{"compound": "B1 InN", "system": "+0.75% biaxial strain parallel to (001)", "method": "SevenNet-0 (machine-learned potential)", "strain energy per atom [meV/atom]": 0.972, "average in-plane stress (tensile positive) [GPa]": 1.565}